Task: estimate the hybrid DFT (HSE06) result for Ca3SnPb2Se6 (space group C2/m, monoclinic) (remark: doubtful: it includes the strain energy of another functional's geometry).
Answer: E_mix (ref. CaPbSe2 and CaSnSe2, both P4/mmm) 0.703 meV atom⁻¹